First-principles data

Task: estimate the hybrid DFT (HSE06) result for Se substituting for Mg in MgVO3 in Cmcm (1 in 8).
Answer: calculated HOMO-LUMO energy gap ΔE_HL 1.274 eV, net spin magnetization integrated over the cell 6 μB and max. atomic spin moment m_s 0.800 μB